Relaxed structures from a DFT study of a C dangling bond (backed by three C) near the interface of SiO2 on diamond(111)

They can include metastable forms and reference structures, such as a clean host or a free molecule. Learned potentials proposed many of the starting structures, and made any amorphous part.

A periodic cell (C200H3O66Si24, charge -1), relaxed in r2SCAN:
293
Lattice="10.0686 0 0 1.2586 10.8996 0 0.5318 0.5294 20.6019" pbc="T T T"
C 0.135 0.131 0.701
C 2.666 0.128 0.716
C 5.168 0.113 0.668
C 7.69 0.125 0.693
C 1.386 2.322 0.705
C 3.909 2.313 0.677
C 6.431 2.304 0.681
C 8.969 2.314 0.728
C 2.631 4.504 0.72
C 5.167 4.491 0.701
C 7.704 4.479 0.689
C 10.202 4.484 0.726
C 8.935 6.634 0.728
C 1.374 6.65 0.676
C 3.896 6.685 0.725
C 6.425 6.675 0.711
C 5.167 8.845 0.736
C 7.676 8.832 0.71
C 10.197 8.836 0.675
C 2.659 8.852 0.687
C 2.652 1.585 1.212
C 5.169 1.577 1.168
C 7.693 1.579 1.216
C 10.209 1.583 1.22
C 1.356 3.783 1.225
C 3.906 3.767 1.212
C 6.43 3.761 1.2
C 8.981 3.778 1.223
C 2.637 5.948 1.207
C 5.163 5.945 1.238
C 7.679 5.929 1.21
C 10.199 5.895 1.219
C 1.392 8.114 1.183
C 3.91 8.13 1.229
C 6.419 8.121 1.232
C 8.938 8.107 1.215
C 2.654 10.301 1.231
C 5.174 10.294 1.219
C 7.685 10.295 1.22
C 10.203 10.293 1.191
C 5.168 1.579 2.739
C 1.391 8.118 2.746
C 10.202 10.294 2.747
C 2.654 1.584 2.759
C 7.685 1.578 2.756
C 10.207 1.58 2.761
C 1.398 3.756 2.771
C 3.909 3.76 2.758
C 6.427 3.758 2.753
C 8.937 3.757 2.768
C 2.641 5.944 2.757
C 5.165 5.94 2.769
C 7.681 5.931 2.759
C 10.203 5.945 2.766
C 3.903 8.124 2.766
C 6.428 8.117 2.767
C 8.944 8.117 2.759
C 2.652 10.3 2.765
C 5.174 10.305 2.761
C 7.684 10.299 2.76
C 8.945 0.85 3.266
C 1.394 0.855 3.275
C 3.912 0.857 3.269
C 6.426 0.854 3.266
C 2.651 3.034 3.282
C 5.167 3.032 3.264
C 7.684 3.031 3.277
C 10.202 3.033 3.28
C 1.39 5.214 3.28
C 3.904 5.214 3.272
C 6.424 5.21 3.275
C 8.943 5.211 3.276
C 2.646 7.394 3.272
C 5.165 7.394 3.279
C 7.684 7.389 3.274
C 10.203 7.393 3.276
C 1.391 9.57 3.266
C 3.911 9.576 3.278
C 6.427 9.574 3.277
C 8.944 9.571 3.27
C 8.943 0.85 4.811
C 1.393 0.854 4.816
C 3.911 0.857 4.816
C 6.424 0.853 4.812
C 2.654 3.032 4.823
C 5.167 3.03 4.814
C 7.68 3.029 4.817
C 10.201 3.031 4.818
C 1.393 5.214 4.819
C 3.906 5.212 4.814
C 6.424 5.21 4.815
C 8.942 5.213 4.814
C 2.648 7.393 4.814
C 5.166 7.393 4.817
C 7.686 7.391 4.814
C 10.204 7.397 4.817
C 1.391 9.572 4.811
C 3.91 9.575 4.817
C 6.428 9.574 4.816
C 8.945 9.573 4.814
C 1.392 2.306 5.333
C 3.909 2.307 5.337
C 6.424 2.304 5.332
C 8.94 2.302 5.329
C 2.651 4.487 5.335
C 5.164 4.484 5.327
C 7.682 4.485 5.327
C 10.202 4.486 5.328
C 1.393 6.668 5.333
C 3.907 6.664 5.329
C 6.425 6.666 5.328
C 8.944 6.666 5.328
C 2.648 8.847 5.327
C 5.169 8.847 5.329
C 7.687 8.847 5.327
C 10.204 8.846 5.331
C 3.91 11.029 5.33
C 6.427 11.028 5.329
C 8.942 11.026 5.328
C 11.459 11.025 5.325
C 1.391 2.305 6.874
C 3.907 2.307 6.885
C 6.423 2.303 6.876
C 8.94 2.302 6.87
C 2.651 4.488 6.879
C 5.165 4.485 6.871
C 7.683 4.486 6.863
C 10.202 4.486 6.864
C 1.394 6.667 6.876
C 3.908 6.664 6.872
C 6.428 6.667 6.868
C 8.945 6.665 6.867
C 2.65 8.847 6.866
C 5.17 8.848 6.866
C 7.688 8.848 6.867
C 10.206 8.846 6.874
C 3.908 11.028 6.872
C 6.426 11.028 6.872
C 8.941 11.025 6.874
C 11.459 11.025 6.867
C 2.644 1.581 7.398
C 5.164 1.579 7.395
C 7.68 1.575 7.395
C 10.2 1.576 7.386
C 1.391 3.761 7.382
C 3.906 3.762 7.4
C 6.424 3.76 7.378
C 8.941 3.757 7.372
C 2.649 5.941 7.398
C 5.17 5.936 7.383
C 7.682 5.94 7.38
C 10.206 5.94 7.383
C 1.397 8.118 7.395
C 3.907 8.119 7.373
C 6.434 8.125 7.381
C 8.946 8.118 7.377
C 2.647 10.301 7.38
C 5.17 10.301 7.38
C 7.682 10.301 7.39
C 10.203 10.298 7.386
C 5.159 1.58 8.941
C 10.196 1.578 8.93
C 1.387 3.761 8.917
C 6.426 3.76 8.913
C 8.941 3.765 8.9
C 5.177 5.941 8.927
C 7.692 5.935 8.922
C 10.198 5.934 8.923
C 3.913 8.131 8.9
C 6.437 8.126 8.925
C 8.947 8.115 8.91
C 2.655 10.294 8.918
C 5.159 10.296 8.915
C 7.681 10.3 8.942
C 10.201 10.296 8.928
C 2.641 1.58 8.953
C 7.68 1.577 8.951
C 3.905 3.762 8.959
C 2.648 5.942 8.958
C 1.4 8.114 8.954
C 3.889 0.849 9.444
C 5.162 3.033 9.449
C 7.697 3.036 9.428
C 10.184 3.034 9.417
C 6.439 5.216 9.445
C 8.944 5.209 9.408
C 5.184 7.412 9.396
C 7.69 7.382 9.441
C 10.208 7.379 9.443
C 1.399 9.564 9.446
C 3.909 9.572 9.406
C 8.943 9.572 9.433
C 1.386 0.844 9.458
C 6.418 0.854 9.472
C 8.935 0.851 9.452
C 2.641 3.035 9.469
C 1.38 5.215 9.456
C 3.913 5.218 9.461
C 2.667 7.403 9.466
C 6.416 9.575 9.455
H 8.942 5.199 10.493
H 3.91 9.565 10.49
O 3.827 0.825 10.85
O 7.747 3.057 10.832
O 10.129 3.05 10.818
O 5.231 7.476 10.777
O 8.945 9.576 10.846
O 1.397 0.81 10.889
O 8.916 0.846 10.861
O 6.402 0.856 10.902
O 2.626 3.039 10.891
O 5.158 3.028 10.866
O 1.324 5.221 10.884
O 3.934 5.234 10.888
O 6.486 5.215 10.88
O 7.709 7.337 10.862
O 10.211 7.333 10.858
O 2.718 7.458 10.902
O 1.436 9.537 10.864
O 6.369 9.572 10.888
Si 1.32 3.737 11.525
Si 6.461 3.719 11.504
Si 4.031 6.726 11.498
Si 8.966 8.112 11.502
Si 11.421 10.999 11.537
Si 6.356 11.049 11.554
O 4.458 6.816 13.026
O 1.069 3.641 13.092
O 6.543 3.589 13.085
O 9.021 8.265 13.083
O 11.328 10.928 13.128
O 6.188 11.091 13.154
O 7.168 6.791 14.086
Si 5.545 6.565 14.2
Si 5.839 3.623 14.542
Si 8.48 7.706 14.493
Si 4.902 0.782 14.679
O 4.766 2.41 14.658
Si 0.826 3.334 14.657
O 5.152 5.069 14.681
Si 11.503 11.142 14.723
O 0.747 1.743 14.939
O 9.491 3.92 15.214
O 9.745 6.943 15.182
O 6.365 0.557 15.294
O 2.104 4.049 15.335
O 5.125 7.63 15.306
O 2.566 10.136 15.285
O 8.164 8.943 15.502
O 10.121 10.82 15.508
O 5.029 10.952 15.589
O 6.968 3.605 15.678
Si 8.626 10.426 16.009
Si 8.336 4.126 16.34
Si 3.761 10.268 16.37
O 3.188 6.28 16.503
Si 2.36 4.9 16.687
Si 9.841 6.47 16.748
Si 4.405 7.324 16.706
O 8.402 5.683 16.861
O 10.949 5.36 17.143
O 3.982 8.83 17.095
O 10.264 7.764 17.646
O 8.421 10.609 17.604
O 3.276 11.151 17.638
O 8.468 3.255 17.679
O 3.098 3.85 17.668
O 5.508 6.648 17.675
Si 10.634 7.841 19.235
Si 8.258 10.774 19.199
Si 3.207 10.9 19.231
Si 8.309 3.508 19.256
Si 3.156 3.629 19.259
Si 5.668 6.525 19.264
O 5.685 0.584 19.835
O 1.89 7.156 19.84
O 10.708 9.347 19.841
O 3.25 0.645 19.91
O 8.234 0.646 19.877
O 0.66 0.666 19.895
O 6.976 2.824 19.868
O 9.56 2.819 19.938
O 1.899 2.858 19.884
O 4.441 2.859 19.859
O 5.694 5.038 19.873
O 8.258 5.005 19.858
O 3.148 5.083 19.917
O 9.411 7.119 19.937
O 4.423 7.282 19.923
O 6.938 7.264 19.895
O 8.169 9.329 19.897
O 3.245 9.401 19.858
H 5.699 9.372 20.253

A periodic cell (C200H3O66Si24, charge +1), relaxed in r2SCAN:
293
Lattice="10.0686 0 0 1.2586 10.8996 0 0.5318 0.5294 20.6019" pbc="T T T"
C 0.137 0.123 0.692
C 2.664 0.125 0.708
C 5.168 0.11 0.661
C 7.689 0.122 0.683
C 1.385 2.307 0.699
C 3.911 2.311 0.673
C 6.429 2.304 0.678
C 8.969 2.297 0.723
C 2.644 4.512 0.717
C 5.167 4.498 0.691
C 7.692 4.487 0.682
C 8.921 6.642 0.724
C 1.387 6.656 0.67
C 3.902 6.688 0.719
C 6.42 6.68 0.704
C 5.166 8.846 0.729
C 7.675 8.834 0.702
C 10.198 8.835 0.671
C 2.661 8.852 0.68
C 10.201 4.484 0.978
C 2.654 1.582 1.21
C 5.169 1.575 1.168
C 7.69 1.576 1.214
C 10.209 1.577 1.221
C 1.381 3.769 1.221
C 3.91 3.766 1.21
C 6.426 3.76 1.199
C 8.956 3.765 1.22
C 5.163 5.946 1.236
C 7.674 5.932 1.212
C 10.198 5.923 1.214
C 2.642 5.95 1.21
C 1.393 8.116 1.182
C 3.91 8.131 1.226
C 6.418 8.123 1.228
C 8.937 8.11 1.214
C 2.653 10.299 1.229
C 5.173 10.294 1.214
C 7.685 10.295 1.217
C 10.202 10.293 1.188
C 5.167 1.577 2.736
C 1.393 8.118 2.744
C 10.202 10.293 2.744
C 2.653 1.581 2.756
C 7.685 1.574 2.754
C 10.207 1.575 2.763
C 1.388 3.761 2.813
C 3.911 3.762 2.755
C 6.424 3.76 2.751
C 8.945 3.76 2.812
C 2.645 5.947 2.76
C 5.165 5.942 2.768
C 7.676 5.934 2.761
C 10.202 5.934 2.81
C 3.904 8.124 2.764
C 6.427 8.119 2.764
C 8.941 8.118 2.756
C 2.652 10.298 2.763
C 5.173 10.304 2.757
C 7.684 10.298 2.756
C 8.943 0.848 3.267
C 1.394 0.853 3.277
C 3.912 0.855 3.268
C 6.425 0.852 3.265
C 2.656 3.031 3.277
C 5.167 3.03 3.264
C 7.678 3.028 3.272
C 10.202 3.028 3.293
C 1.393 5.215 3.293
C 3.905 5.214 3.274
C 6.422 5.21 3.277
C 8.938 5.213 3.289
C 2.647 7.396 3.274
C 5.165 7.395 3.279
C 7.683 7.391 3.275
C 10.203 7.398 3.27
C 1.39 9.571 3.265
C 3.911 9.576 3.277
C 6.427 9.574 3.275
C 8.944 9.572 3.269
C 8.942 0.848 4.812
C 1.393 0.852 4.817
C 3.91 0.856 4.814
C 6.424 0.852 4.811
C 2.651 3.033 4.826
C 5.166 3.03 4.813
C 7.682 3.03 4.821
C 10.201 3.028 4.835
C 1.395 5.215 4.835
C 3.907 5.213 4.816
C 6.423 5.211 4.817
C 8.939 5.214 4.831
C 2.649 7.394 4.816
C 5.166 7.394 4.817
C 7.685 7.392 4.816
C 10.204 7.392 4.821
C 1.391 9.571 4.81
C 3.91 9.575 4.816
C 6.427 9.574 4.814
C 8.944 9.572 4.813
C 1.393 2.303 5.337
C 3.909 2.306 5.335
C 6.423 2.303 5.33
C 8.938 2.3 5.332
C 2.653 4.487 5.339
C 5.164 4.484 5.329
C 7.68 4.485 5.331
C 10.201 4.486 5.335
C 1.394 6.67 5.337
C 3.907 6.665 5.331
C 6.424 6.667 5.33
C 8.943 6.668 5.332
C 2.648 8.847 5.327
C 5.169 8.847 5.329
C 7.685 8.848 5.327
C 10.204 8.847 5.329
C 3.91 11.028 5.33
C 6.427 11.028 5.329
C 8.941 11.025 5.328
C 11.459 11.024 5.326
C 1.391 2.304 6.878
C 3.905 2.307 6.884
C 6.423 2.303 6.875
C 8.939 2.301 6.875
C 2.651 4.488 6.883
C 5.164 4.485 6.872
C 7.681 4.486 6.867
C 10.201 4.486 6.872
C 1.394 6.668 6.88
C 3.908 6.665 6.873
C 6.427 6.668 6.87
C 8.944 6.666 6.871
C 2.65 8.847 6.867
C 5.17 8.848 6.866
C 7.687 8.849 6.867
C 10.205 8.844 6.874
C 3.908 11.028 6.872
C 6.425 11.027 6.871
C 8.941 11.024 6.874
C 11.459 11.024 6.867
C 2.645 1.579 7.398
C 5.164 1.579 7.393
C 7.679 1.574 7.396
C 10.199 1.575 7.387
C 1.392 3.76 7.384
C 3.906 3.761 7.401
C 6.423 3.759 7.38
C 8.939 3.756 7.374
C 2.65 5.942 7.4
C 5.17 5.937 7.384
C 7.681 5.94 7.382
C 10.205 5.94 7.385
C 1.397 8.118 7.396
C 3.907 8.119 7.373
C 6.434 8.126 7.382
C 8.945 8.118 7.378
C 2.647 10.301 7.38
C 5.169 10.3 7.38
C 7.681 10.301 7.39
C 10.202 10.298 7.385
C 5.159 1.58 8.939
C 10.196 1.577 8.93
C 1.387 3.76 8.918
C 6.426 3.76 8.913
C 8.94 3.765 8.902
C 5.176 5.941 8.926
C 7.691 5.935 8.923
C 10.197 5.934 8.925
C 3.912 8.131 8.9
C 6.437 8.126 8.926
C 8.946 8.116 8.91
C 2.655 10.294 8.918
C 5.158 10.296 8.914
C 7.681 10.301 8.941
C 10.2 10.296 8.927
C 2.641 1.579 8.952
C 7.679 1.577 8.951
C 3.905 3.762 8.958
C 2.648 5.942 8.957
C 1.399 8.115 8.954
C 3.889 0.848 9.443
C 5.162 3.032 9.45
C 7.695 3.036 9.431
C 10.184 3.034 9.418
C 6.438 5.216 9.446
C 8.943 5.209 9.409
C 5.184 7.412 9.398
C 7.69 7.383 9.443
C 10.207 7.38 9.444
C 1.399 9.564 9.447
C 3.909 9.572 9.405
C 8.942 9.573 9.433
C 1.386 0.844 9.459
C 6.417 0.854 9.472
C 8.934 0.851 9.452
C 2.641 3.034 9.469
C 1.38 5.215 9.458
C 3.913 5.217 9.461
C 2.667 7.403 9.467
C 6.415 9.575 9.456
H 8.941 5.2 10.494
H 3.91 9.566 10.489
O 3.827 0.826 10.845
O 10.129 3.05 10.815
O 7.745 3.058 10.832
O 5.229 7.475 10.776
O 8.944 9.578 10.841
O 1.396 0.81 10.885
O 8.915 0.846 10.856
O 6.401 0.856 10.897
O 2.627 3.038 10.886
O 5.158 3.028 10.863
O 1.324 5.221 10.881
O 3.932 5.232 10.883
O 6.485 5.216 10.875
O 7.709 7.338 10.86
O 10.211 7.333 10.855
O 2.716 7.457 10.898
O 1.435 9.537 10.861
O 6.369 9.572 10.884
Si 1.321 3.735 11.523
Si 6.459 3.722 11.504
Si 4.029 6.724 11.497
Si 8.966 8.114 11.501
Si 11.421 10.999 11.535
Si 6.356 11.049 11.552
O 4.458 6.798 13.024
O 1.073 3.635 13.088
O 6.537 3.605 13.087
O 9.024 8.271 13.081
O 11.326 10.933 13.125
O 6.19 11.095 13.151
O 7.174 6.782 14.087
Si 5.55 6.564 14.192
Si 5.833 3.628 14.541
Si 8.48 7.706 14.482
Si 0.831 3.324 14.646
Si 4.9 0.788 14.671
O 4.761 2.416 14.662
O 5.157 5.078 14.71
Si 11.501 11.14 14.716
O 0.75 1.739 14.949
O 9.505 3.926 15.217
O 9.745 6.932 15.173
O 6.358 0.557 15.299
O 2.107 4.049 15.33
O 5.132 7.647 15.288
O 2.559 10.128 15.284
O 8.172 8.933 15.507
O 10.122 10.823 15.511
O 5.026 10.961 15.588
O 6.967 3.595 15.681
Si 8.626 10.424 15.99
Si 8.336 4.12 16.319
Si 3.762 10.271 16.35
O 3.195 6.291 16.506
Si 2.368 4.913 16.659
Si 9.844 6.458 16.725
Si 4.412 7.342 16.679
O 8.413 5.667 16.881
O 3.989 8.839 17.098
O 10.966 5.371 17.163
O 10.254 7.76 17.641
O 8.428 10.603 17.598
O 3.271 11.153 17.63
O 8.474 3.244 17.67
O 3.106 3.864 17.66
O 5.511 6.66 17.664
Si 8.289 3.49 19.227
Si 3.18 3.62 19.23
Si 5.669 6.535 19.24
Si 10.628 7.864 19.206
Si 8.256 10.772 19.179
Si 3.207 10.893 19.209
O 5.686 0.579 19.834
O 1.862 7.132 19.85
O 10.713 9.349 19.841
O 0.665 0.674 19.893
O 3.24 0.652 19.906
O 8.231 0.651 19.873
O 6.969 2.825 19.868
O 1.895 2.896 19.891
O 4.446 2.857 19.858
O 9.566 2.85 19.943
O 5.693 5.045 19.867
O 8.288 4.991 19.866
O 3.121 5.072 19.925
O 9.435 7.097 19.944
O 4.419 7.274 19.924
O 6.943 7.256 19.895
O 8.181 9.326 19.894
O 3.238 9.398 19.857
H 5.698 9.373 20.246

A periodic cell (C200H3O66Si24, charge +1), relaxed in HSE06:
293
Lattice="10.0686 0 0 1.2586 10.8996 0 0.5318 0.5294 20.6019" pbc="T T T"
C 0.137 0.122 0.707
C 2.663 0.125 0.724
C 5.168 0.109 0.675
C 7.687 0.12 0.698
C 1.384 2.308 0.717
C 3.908 2.312 0.689
C 6.428 2.304 0.694
C 8.967 2.297 0.737
C 2.643 4.511 0.735
C 5.165 4.5 0.707
C 7.689 4.487 0.7
C 8.919 6.642 0.744
C 1.385 6.656 0.69
C 3.9 6.688 0.74
C 6.417 6.679 0.723
C 7.674 8.834 0.718
C 10.197 8.833 0.687
C 2.66 8.852 0.698
C 5.165 8.846 0.751
C 10.2 4.484 1.018
C 2.653 1.582 1.226
C 5.168 1.575 1.182
C 7.688 1.575 1.227
C 10.208 1.575 1.235
C 1.383 3.766 1.242
C 3.908 3.766 1.226
C 6.424 3.76 1.215
C 8.952 3.762 1.237
C 7.671 5.932 1.23
C 10.197 5.927 1.236
C 2.641 5.951 1.229
C 1.392 8.116 1.2
C 3.909 8.131 1.245
C 6.418 8.123 1.245
C 8.936 8.11 1.23
C 2.653 10.299 1.244
C 5.173 10.295 1.23
C 7.684 10.295 1.231
C 10.202 10.292 1.201
C 5.162 5.947 1.253
C 5.167 1.577 2.745
C 2.652 1.581 2.766
C 7.684 1.574 2.762
C 10.206 1.575 2.772
C 1.387 3.761 2.824
C 3.91 3.762 2.765
C 6.423 3.76 2.76
C 8.945 3.761 2.821
C 2.644 5.946 2.772
C 5.164 5.942 2.779
C 7.675 5.934 2.772
C 10.201 5.933 2.821
C 1.393 8.118 2.755
C 3.903 8.125 2.776
C 6.426 8.119 2.775
C 8.941 8.118 2.767
C 2.652 10.298 2.773
C 5.172 10.305 2.768
C 7.684 10.298 2.765
C 10.202 10.293 2.752
C 8.943 0.848 3.274
C 1.394 0.853 3.284
C 3.912 0.856 3.276
C 6.424 0.852 3.272
C 2.656 3.03 3.285
C 5.166 3.029 3.271
C 7.677 3.027 3.279
C 10.201 3.027 3.302
C 1.393 5.216 3.304
C 3.905 5.214 3.283
C 6.421 5.21 3.285
C 8.936 5.213 3.299
C 2.647 7.396 3.283
C 5.164 7.396 3.287
C 7.682 7.391 3.283
C 10.202 7.399 3.279
C 1.39 9.571 3.273
C 3.91 9.576 3.285
C 6.426 9.574 3.283
C 8.944 9.572 3.276
C 8.941 0.848 4.813
C 1.393 0.852 4.819
C 3.91 0.856 4.817
C 6.424 0.852 4.812
C 2.651 3.033 4.828
C 5.166 3.03 4.815
C 7.682 3.03 4.822
C 10.2 3.027 4.836
C 1.394 5.215 4.838
C 3.906 5.212 4.819
C 6.422 5.211 4.82
C 8.939 5.214 4.833
C 2.648 7.394 4.819
C 5.166 7.394 4.82
C 7.684 7.392 4.818
C 10.203 7.392 4.823
C 1.391 9.571 4.812
C 3.91 9.575 4.819
C 6.427 9.575 4.816
C 8.944 9.572 4.815
C 1.393 2.303 5.337
C 3.909 2.306 5.335
C 6.423 2.302 5.329
C 8.938 2.299 5.332
C 2.652 4.487 5.34
C 5.163 4.483 5.329
C 7.679 4.484 5.331
C 10.201 4.486 5.335
C 1.394 6.67 5.338
C 3.907 6.665 5.331
C 6.424 6.667 5.33
C 8.943 6.668 5.332
C 2.648 8.847 5.327
C 5.169 8.848 5.328
C 7.686 8.848 5.326
C 10.204 8.847 5.329
C 3.91 11.029 5.33
C 6.427 11.028 5.328
C 8.941 11.025 5.327
C 11.459 11.024 5.325
C 1.391 2.304 6.872
C 3.905 2.307 6.879
C 6.423 2.303 6.869
C 8.939 2.3 6.868
C 2.652 4.488 6.878
C 5.164 4.484 6.867
C 7.682 4.485 6.861
C 10.201 4.486 6.866
C 1.394 6.668 6.874
C 3.908 6.665 6.867
C 6.427 6.668 6.864
C 8.944 6.665 6.864
C 2.65 8.847 6.861
C 5.17 8.848 6.86
C 7.687 8.849 6.861
C 10.206 8.844 6.867
C 3.908 11.028 6.866
C 6.426 11.028 6.864
C 8.941 11.024 6.868
C 11.459 11.024 6.861
C 2.645 1.58 7.391
C 5.164 1.579 7.385
C 7.679 1.573 7.387
C 10.199 1.575 7.379
C 1.392 3.76 7.377
C 3.906 3.761 7.394
C 6.423 3.759 7.371
C 8.94 3.756 7.365
C 2.65 5.942 7.393
C 5.17 5.936 7.376
C 7.681 5.94 7.373
C 10.206 5.94 7.376
C 1.398 8.118 7.388
C 3.908 8.119 7.364
C 6.434 8.126 7.374
C 8.945 8.118 7.369
C 2.647 10.301 7.372
C 5.17 10.301 7.371
C 7.682 10.301 7.382
C 10.202 10.297 7.377
C 2.64 1.579 8.94
C 5.159 1.58 8.925
C 7.679 1.576 8.937
C 10.196 1.577 8.917
C 1.388 3.76 8.905
C 3.905 3.762 8.945
C 6.426 3.76 8.898
C 8.941 3.764 8.888
C 2.649 5.942 8.943
C 5.177 5.941 8.912
C 7.692 5.935 8.907
C 10.198 5.934 8.909
C 1.401 8.114 8.94
C 3.914 8.13 8.886
C 6.438 8.126 8.912
C 8.947 8.115 8.896
C 2.655 10.294 8.903
C 5.159 10.297 8.899
C 7.681 10.3 8.926
C 10.201 10.295 8.913
C 1.386 0.843 9.445
C 3.89 0.848 9.429
C 8.936 0.849 9.437
C 5.163 3.033 9.435
C 7.696 3.035 9.413
C 10.185 3.034 9.406
C 1.38 5.214 9.443
C 3.914 5.219 9.448
C 6.439 5.214 9.431
C 8.944 5.209 9.389
C 5.185 7.413 9.382
C 7.691 7.383 9.427
C 10.208 7.38 9.428
C 1.4 9.564 9.431
C 3.91 9.572 9.386
C 6.416 9.576 9.442
C 8.943 9.571 9.419
C 6.417 0.853 9.457
C 2.64 3.035 9.457
C 2.67 7.403 9.454
H 8.942 5.2 10.473
H 3.91 9.566 10.469
O 3.83 0.825 10.824
O 8.919 0.843 10.834
O 5.163 3.029 10.838
O 7.747 3.057 10.806
O 10.132 3.053 10.797
O 6.488 5.21 10.849
O 7.714 7.338 10.835
O 10.21 7.333 10.83
O 5.231 7.476 10.753
O 1.436 9.538 10.836
O 8.945 9.572 10.819
O 1.393 0.807 10.861
O 6.398 0.854 10.872
O 2.623 3.042 10.865
O 1.325 5.22 10.855
O 3.935 5.238 10.86
O 2.724 7.455 10.874
O 6.369 9.578 10.86
Si 1.321 3.741 11.505
Si 6.464 3.719 11.48
Si 4.035 6.726 11.478
Si 8.969 8.111 11.48
Si 11.421 10.995 11.515
Si 6.356 11.051 11.533
O 4.473 6.805 13.004
O 6.55 3.594 13.061
O 1.077 3.662 13.075
O 9.031 8.259 13.061
O 11.326 10.92 13.106
O 6.196 11.1 13.135
O 7.181 6.799 14.078
Si 5.561 6.563 14.175
Si 5.855 3.621 14.517
Si 8.489 7.716 14.47
O 4.779 2.416 14.642
Si 0.836 3.33 14.63
Si 4.887 0.787 14.657
O 5.183 5.072 14.674
Si 11.482 11.149 14.697
O 0.738 1.744 14.906
O 9.521 3.925 15.228
O 9.749 6.948 15.176
O 6.322 0.542 15.324
O 2.115 4.027 15.333
O 5.142 7.624 15.288
O 2.526 10.145 15.299
O 8.189 8.943 15.495
O 10.099 10.856 15.492
O 4.992 10.972 15.559
O 6.987 3.595 15.659
Si 8.618 10.431 15.997
Si 8.345 4.121 16.32
Si 3.746 10.273 16.345
O 3.22 6.263 16.501
Si 2.374 4.899 16.656
Si 9.851 6.463 16.722
Si 4.416 7.333 16.675
O 8.426 5.667 16.873
O 10.978 5.38 17.143
O 3.976 8.831 17.065
O 8.435 10.599 17.612
O 3.285 11.135 17.65
O 8.456 3.262 17.686
O 3.088 3.861 17.684
O 5.504 6.681 17.691
O 10.255 7.746 17.666
Si 8.283 3.494 19.246
Si 10.623 7.858 19.229
Si 8.258 10.769 19.196
Si 3.211 10.889 19.23
Si 3.174 3.622 19.252
Si 5.663 6.543 19.265
O 5.69 0.576 19.857
O 8.228 0.648 19.895
O 0.67 0.671 19.914
O 3.238 0.651 19.931
O 6.969 2.828 19.893
O 1.893 2.9 19.919
O 4.439 2.861 19.883
O 8.285 4.989 19.895
O 5.69 5.053 19.893
O 1.854 7.13 19.881
O 6.937 7.257 19.922
O 8.181 9.328 19.918
O 10.712 9.34 19.868
O 3.238 9.4 19.885
O 9.561 2.856 19.962
O 3.116 5.069 19.953
O 9.435 7.093 19.972
O 4.416 7.274 19.953
H 5.697 9.372 20.268
